Formula & Space group & Functional & Bulk modulus K under hydrostatic loading [GPa] \\
\hline
Li3Ti3V5Co8Si8 & Pmm2 & r²SCAN, under hydrostatic pressure & 187 \\